Calculated properties

GGA-PBEsol predicts that neutral antisite As on the Co sublattice in hexagonal YHfCoAs₂ (No. 186) (supercell size: 30 atoms, reference: pure elements) has a formation energy E_f of 2.33 eV. rev-vdW-DF2 predicts that trigonal TaNb₂VC₂ (No. 156) has a calculated bandgap energy of 0.00 eV. GGA-PBEsol gives Ta-site Hf (site 3 of 3) in tetragonal ordered TaW₀.₈Mo₀.₂ (No. 123) (sublattice concentration 1/20) a D(E) averaged from about 0.4 eV below to about 0.4 eV above E_F of 0.776 states/eV per atom. SOGGA predicts that MnCo3Al4 (P4/mmm) has a total magnetic moment per atom of 0.22 Bohr magnetons per atom. r²SCAN gives a neutral Zn vacancy (site 1 of 2) in Cd2HgZn2S5 (Cm) (30-atom cell) an average nearest-neighbor outward relaxation at the defect site of -0.014 angstrom and a maximum host-atom displacement Δr_max of 0.162 angstrom. HSE12s predicts that a monoclinic Na₂TiO₃(001) slab (No. 15) (film thickness 10.0 Å) has a calculated bandgap energy of 4.95 eV. PET-OMat-S (machine-learned potential) gives a sheet of monoclinic HfZrTaS₆ (No. 8) (1 ML) (remark: doubtful: it includes the strain energy of another functional's geometry) a ΔH_f of -1.38 eV atom⁻¹. HSE predicts that a tetragonal ScZrTiAl(100) slab (No. 129) (film thickness 6.2 Å) (remark: doubtful: it includes the strain energy of another functional's geometry) has an E_surf of 1.63 J m-2. r2SCAN+rVV10 gives CuSnO3 (Pmma) (remark: doubtful: it includes the strain energy of another functional's geometry) a ΔH_f of -1.30 eV atom⁻¹. MACE-MPA-0 (machine-learned potential) gives a hexagonal VW₂CN₂(11-20) slab (No. 187) (film thickness 8.5 Å) an E_surf of 2.44 J m-2. HSE predicts that the (100) surface of VRh (Cmmm) (11.5 Å film) has a calculated bandgap energy of 0.00 eV. r²SCAN predicts that a sheet of MnAs2F12 (P-1) (1 layer) (remark: doubtful: it includes the strain energy of another functional's geometry) has a ΔH_f of -2.41 eV atom⁻¹. optPBE-vdW predicts that a (110) film of BaCd (about 9 Å thick) has an E_vac − E_F of 2.83 eV. HSE predicts that a hexagonal Ta₄C₂SbAs(11-20) slab (No. 187) (film thickness 5.0 Å) has an E_vac − E_F of 4.32 eV. rev-vdW-DF2 predicts that a neutral Li interstitial in NaTlCdTe2 (C2/m) (30-atom cell, from the pure elements) (remark: doubtful: it includes the strain energy of another functional's geometry) has a formation energy E_f of -0.26 eV. HSE predicts that a tetragonal AgCu₂Al(110) slab (No. 99) (film thickness 6.5 Å) (remark: doubtful: the k-mesh, or the interpolation on it, may be too coarse) has a D(E) averaged from about 0.2 eV below to about 0.2 eV above E_F of 0.258 states/eV per atom. HSE gives monoclinic Ag₃AuSb₄Te₄ (No. 8) (remark: doubtful: it relaxed to a cell whose proportions differ from the given one's by over 8%) a ΔH_f of -0.06 eV atom⁻¹. HISS gives triclinic Ca₁₀LiIn (No. 2) a calculated bandgap energy of 0.00 eV. GGA-PBEsol gives a monoclinic IrSbAs(010) slab (No. 14) (film thickness 9.5 Å) a calculated bandgap energy of 0.00 eV. Measurements on bulk IrSbAs (phase not stated) find a band gap of 0.4 eV (ceramic, thermal gap, approximate, from data up to 800 K, resistivity vs temperature). GGA-PBEsol gives tetragonal ordered Cs₀.₂Rb₀.₈Br (No. 139) a ΔH_f of -1.86 eV atom⁻¹. r2SCAN+SOC gives Rh-site Ga in tetragonal Ti₂Rh (No. 139) (sublattice concentration 1/9) (remark: doubtful: it includes the strain energy of another functional's geometry) an energy of substitution of 1.30 eV. r2SCAN+rVV10 gives Ag-site Ga in φ-AgIn₂ (No. 140) (sublattice concentration 1/8) an energy of substitution of 0.19 eV. HSE gives a neutral missing Y atom in cubic Y₄PdGa₁₂ (No. 229) (calculated in a cell of 34 atoms) a D(E) averaged from about 0.4 eV below to about 0.4 eV above E_F of 0.280 states/eV per atom. r²SCAN gives an orthorhombic Pd₂SnP(001) slab (No. 62) (film thickness 13.6 Å) an E_surf of 1.32 J m-2. r²SCAN predicts that a rhombohedral CsErS₂(11-20) slab (No. 166) (film thickness 4.0 Å) (remark: doubtful: it includes the strain energy of another functional's geometry) has an E_surf of 0.13 J m-2. r²SCAN predicts that a neutral Cr vacancy (site 2 of 2) in NbMoCr2C2 (P4mm) (24-atom cell) has a maximum host-atom displacement Δr_max of 0.091 angstrom. GGA-PBEsol predicts that orthorhombic HfCrP (No. 62) has an average volume per atom of 14.0 A^3/atom. GLLB-SC predicts that orthorhombic SrCaGeS₄ (No. 43) has an electron effective mass of 0.60 m0. r²SCAN predicts that rhombohedral Mg₂CrAl₃S₈ (No. 166) has a largest local magnetic moment (spin contribution) of 3.009 μ_B. r²SCAN gives an orthorhombic NbRuP(001) slab (No. 62) (film thickness 3.6 Å) an E_vac − E_F of 4.05 eV. r2SCAN+rVV10 gives an orthorhombic TaNiP(010) slab (No. 62) (film thickness 5.3 Å) a D(E) averaged from about 0.2 eV below to about 0.2 eV above E_F of 0.760 states/eV per atom. r²SCAN predicts that neutral antisite Co on the Cu sublattice in rhombohedral CoCuO₃ (No. 148) (calculated in a cell of 40 atoms) has an average nearest-neighbor outward relaxation at the defect site of -0.075 angstrom and a maximum host-atom displacement Δr_max of 0.087 angstrom.